At the r2SCAN+rVV10 level, the (111) surface plane of AgCu₂SbTe₄ (I4̄2m) shows an E_surf of 0.43 J/m².
At the HSE06 level, Mg₃Nb₆O₁₁ (P3̄m1) shows a net magnetic moment μ of 0.00 μB per atom.
According to r2SCAN, CoNi₄ (I4/mmm) has a modulus of rigidity of 107 GPa and a Young's modulus of 278 GPa.
At the r2SCAN level, AgMg₂GaS₄ (I4̄2m) shows an enthalpy of formation of -1.14 eV/atom.
According to diffusion Monte Carlo on cohesion (with LDA's fixed nodes), LiCN (Pnma) has a DMC atomization energy per atom of 5.045 eV/atom.
At the r2SCAN level, tetragonal PdO (P42/mmc) shows a net magnetic moment μ of 0.00 μB per atom.
According to r2SCAN+rVV10, AlSiCN (Pmm2) has an incompressibility of 217 GPa.
According to r2SCAN+rVV10, MgGeF₆ (R3̄) has a density of 3.84 g/cm3, an energy above the convex hull of competing phases of -117 meV/atom and an E_coh of 4.58 eV/atom.